Crystal	System	Theory	Remark	Q_Bader of Al (ground state) [e]	q_Bader(Al) with the core hole (hole charge included) [e]	max–min spread in initial-state Al 2p3/2 chemical shifts among like atoms [eV]
bare AlN(10-10)	surface Al atom (bonded to 3 N, and to O of the adsorbate; level with the adsorbate-free surface's top heavy atom; one of 2 alike) beside reacted HCOOH (split into CHO2 (on Al) and H (on N)), coverage 1.08 per nm²	r2SCAN on r2SCAN+rVV10 geometries	other products may be lower	2.42	2.74	0.11